Computed values

When TaNbCu2Si4 (space group P4mm) is calculated with GGA-PBEsol, the energy of formation is -0.48 eV per atom. When rhombohedral F₇Na₃Ti (space group R3m) is calculated with evGW@r2SCAN, the calculated band gap is 10.90 eV.